- BaVF6 in R-3m: r²SCAN largest local magnetic moment (spin contribution) 0.840 μB
- Sr2FeAlO6 in P4/mmm, Zn substituting for Al, 1 in 4: r²SCAN largest local magnetic moment (spin contribution) 2.873 μB
- Mn2CoAl in F-43m: mBEEF largest local magnetic moment (spin contribution) 3.625 μB
- chromium selenide bromide in P3m1, two-dimensional crystal, N = 2 layers: HSEsol largest local magnetic moment (spin contribution) 3.223 μB